First-principles data

[GGA-PBE] trigonal C3HfVW (space group P3m1), (11-20) face, 7.8 Å film: γ_surf = 2.8 J/m²